Computed values

Fm-3m Al(100) on R-3m Ca2AsI(10-14); r2SCAN+rVV10 (remark: this method failed a lab check: work of separation); ideal work of separation 0.711 J/m^2
Ru5Si3(010) (Pbam)/LaRu2(110) (Fd-3m) stack; r2SCAN+rVV10; ideal work of separation 4.55 J/m^2; shortest distance across the interface 2.39 Å; ΔΦ (Ru5Si3 relative to LaRu2) 0.813 eV
AlCu2BSe4 (space group No. 82); DFT (r2SCAN); crystal density 5.20 g/cm³; E_hull (compound itself excluded from the hull) 35 meV/atom; atomisation energy per atom 3.92 eV atom⁻¹
MgSe0.4375Te0.5625/InP0.5625Sb0.4375 on InAs(110); HSE06 + spin-orbit coupling (remark: this method failed a lab check: barrier for electrons); Ec(InP0.5625Sb0.4375) - Ec(MgSe0.4375Te0.5625) -1.04 eV
Mg2ZnAs2 (space group P3m1); DFT (r2SCAN); shear elastic modulus 30 GPa; Young's modulus E 78 GPa
P63mc GaN(10-10) on P42/mnm SnO2(110); r2SCAN+rVV10 with HSE06 band edges; Ev(GaN) - Ev(SnO2) 1.62 eV; Ec(GaN) - Ec(SnO2) 1.97 eV
Cs2TeCl6(100) (Fm-3m)/Si(100) (Fd-3m) junction, coincidence cell 4; r2SCAN+rVV10 with HSE06 band edges; Ev(Cs2TeCl6) - Ev(Si) -1.20 eV; Ec(Cs2TeCl6) - Ec(Si) 0.869 eV
Fm-3m Ir(100) on P63/mmc YCuO2(11-22); r2SCAN+rVV10; shortest distance across the interface 2.04 Å; interfacial dipole shift 2.26 eV
bilayer with InOCl on top of SnSe2; r2SCAN+rVV10; E_bind 9.56 meV/Å²; d_int 3.39 Å; dipole-induced potential step at the interface -0.0266 eV
Ag on Cd2SeTe(001); r2SCAN with HSE06 band edges (remark: this method failed a lab check: a barrier's change between two contacts on one III–V crystal; this method failed a lab check: a barrier's change between two nitrides or other such compounds on Si or Ge); electron injection barrier 0.0863 eV; hole injection barrier 1.01 eV
AlPO4/GaN; DFT (r2SCAN) (remark: a learned potential made the glass); mass density of the insulator 2.14 g/cm³; optical permittivity of the dielectric 2.07
RbNdO2(10-14) (R-3m)/LaAlO3(100) (Pm-3m) junction; r2SCAN+rVV10 with HSE06 band edges (remark: 4f levels left out); Ev(RbNdO2) - Ev(LaAlO3) -0.137 eV; Ec(RbNdO2) - Ec(LaAlO3) -0.217 eV
LaSeF(10-10) (P6_3/mmc)/Ga2AsP(100) (P-4m2) [zincblende (110)] junction; r2SCAN+rVV10 with HSE06 band edges; Ev(LaSeF) - Ev(Ga2AsP) -1.10 eV; Ec(LaSeF) - Ec(Ga2AsP) -0.415 eV
Zr3SiO8 (space group No. 121); r2SCAN+rVV10; interfacial adhesion work W_adh with Al(111) at the r²SCAN+rVV10 level 1.26 J/m^2; ratio of work of adhesion to work of cohesion for the interface with Al(111) (DFT, r2SCAN+rVV10) 0.574
PtGe(011) (Pnma)/GeSe(100) (Pnma) stack; r2SCAN+rVV10 (remark: this method failed a lab check: work of separation); ideal work of separation 0.663 J/m^2
Na(110) (Im-3m)/PrBr3(10-10) (P6_3/m) stack; r2SCAN+rVV10 (remark: this method failed a lab check: work of separation); ideal work of separation 0.271 J/m^2
ZnSiAs2(110) (I-42d)/MgAs4(100) (P4_12_12) stack; r2SCAN+rVV10; ideal work of separation 0.780 J/m^2; shortest distance across the interface 2.34 Å; interfacial dipole shift 0.215 eV
bilayer with MoSe2 on top of GaSe; r2SCAN+rVV10 with HSE06 band edges; Ec(MoSe2) - Ec(GaSe) -0.462 eV
C(0001) (P6_3/mmc)/PbTe(100) (Fm-3m) stack; r2SCAN+rVV10; shortest distance across the interface 3.43 Å; interfacial dipole shift -0.262 eV
La2TiO5(001) (Pnma)/Sr3As4(010) (Fdd2) stack; r2SCAN+rVV10; ideal work of separation 1.03 J/m^2; shortest distance across the interface 1.86 Å; interfacial dipole shift -1.04 eV
BaMg2As2(0001) (P-3m1)/Pr2O2Te(101) (I4/mmm) junction, coincidence cell 2; r2SCAN+rVV10 with HSE06 band edges (remark: 4f levels left out); Ev(BaMg2As2) - Ev(Pr2O2Te) 0.545 eV; Ec(BaMg2As2) - Ec(Pr2O2Te) -0.128 eV
PtTe contact to single-layer MoSe2; r2SCAN+rVV10 with HSE06 band edges (remark: this method failed a lab check: a barrier's change between two contacts, against spectra); electron injection barrier 1.01 eV; hole injection barrier 0.791 eV
Na(100) (Im-3m)/Cu3Sn(021) (Pmmn) stack, coincidence cell 4; r2SCAN+rVV10; ideal work of separation 1.18 J/m^2; shortest distance across the interface 2.73 Å; ΔΦ (Na relative to Cu3Sn) -1.81 eV
Sn(110) (I4_1/amd)/BaF2(110) (Fm-3m) stack; r2SCAN+rVV10; shortest distance across the interface 2.31 Å; interfacial dipole shift 1.69 eV